Q: What does DFT-PBEsol give for GaAlNSb in Pmc21?
A: The ΔHf is -0.3 eV per atom.

Task: estimate the rMS-RPBEl result for Lu6AlGaN2 in Fm-3m (remark: doubtful: the cell isn't fully relaxed).
Answer: ΔHf -0.9 eV per atom

Task: estimate the vdW-DF-C09 result for CaLaRuCu in Amm2.
Answer: ΔHf -0.1 eV per atom

Task: estimate the DFT-PBEsol result for TiNbCr4 in F-43m.
Answer: ΔHf -0.1 eV per atom

Q: What does DFT-PBEsol give for CdZnSi2Sb4 in I-4?
A: The ΔHf is 0.1 eV per atom.

Task: estimate the PET-OMAD-S (machine-learned potential) result for In2GaBSb2P2 in Pmm2.
Answer: ΔHf 0.1 eV per atom

Q: What does vdW-DF-cx give for W3Ag in Cmmm?
A: The ΔHf is 0.3 eV per atom.

Q: What does DFT-PBEsol give for La2ZnCu in Amm2?
A: The ΔHf is -0.2 eV per atom.